{"formula": "W3FeB4", "sg": "Pmm2", "xc": "r2SCAN", "magnetic moment per atom [μB per atom]": 0.00}